DFT results

When the recoil ejection of O from the surface of fluorinated α-Al2O3(0001), with 15.3 bridging F per nm² (kick along the outward normal to the O atom, which has 4 O-Al bonds to the surface and lies 2.07 Å below the highest atom, 1.37 nm² cell at 0 K) is calculated with r²SCAN, the mean length of its O-Al bonds to the surface (before the kick) is 1.91 Å, the Bader charge of the kicked O (before the kick) is -1.66 e and the mean Bader charge of the Al bonded to it (before the kick) is 2.52 e.